1. GeSiBi2Cl2 (Pmm2): PBE+D3(BJ) average volume per atom 30.2 Å^3/atom
2. LaVZn2 (P4/mmm, #123): PET-OMat-S (machine-learned potential) (remark: not the ground state) average volume per atom 19.9 Å^3/atom
3. TiTaCN (R3m, #160): revTPSS average volume per atom 10.4 Å^3/atom
4. CSi5N8 (I-4, #82): PET-MAD-S 1.6 (machine-learned potential) average volume per atom 8.9 Å^3/atom
5. TiZr5N6 (C2/m, #12): PET-MAD-S 1.6 (machine-learned potential) average volume per atom 11.8 Å^3/atom
6. Si3As4 (Fd-3m, #227): MS2 average volume per atom 19.4 Å^3/atom
7. Ti2CuAl (Pmmm, #47): PET-OMat-S (machine-learned potential) average volume per atom 15.2 Å^3/atom
8. Ag3Cu2NiSn2 (Amm2, #38), -0.75% biaxial strain in the (010) plane: PET-OMat-S (machine-learned potential) average volume per atom 16.7 Å^3/atom